DFT results

diamond cubic Si (Fd-3m, #227), Sn substitutional neighboring an interstitial Cu atom (Sn(Si)–Cu(i)), charge 0, spin 1/2, about C2v symmetry, nucleus: Si with 4 Si at 2.34 to 2.36 Å, 4.77 Å from the atom with the most spin, mean of 2 alike by DD-PBE0 on HSE06 geometries (remark: probably depends on the cell's size; the isotropic part lacks core polarization) => isotropic ²⁹Si hyperfine coupling a -50.5 MHz, axial ²⁹Si hyperfine coupling b (A∥ = a + 2b) -1.57 MHz
3C-SiC (F-43m), Co on Si's site, 3C polytype, charge -1, spin 2, about D2d symmetry, nucleus: Si with 4 C at 1.88 to 1.89 Å, 6.16 Å from the atom with the most spin, mean of 4 alike by HSE (remark: the isotropic part lacks core polarization) => isotropic ²⁹Si hyperfine coupling a -0.43 MHz, axial ²⁹Si hyperfine coupling b (A∥ = a + 2b) -0.14 MHz